Computed values

compound & case & theory & ∫(ρ↑ − ρ↓) dV over the atom's Voronoi cell [electrons] \\
\hline
alpha-quartz silica & Ge–B complex (Ge_Si–B_Si), charge 0, spin 1/2, about C1 symmetry, nucleus: Si with 4 O at 1.61 Å, 4.26 Å from the atom with the most spin & PBEsol on HSE06 geometries & 0.000 \\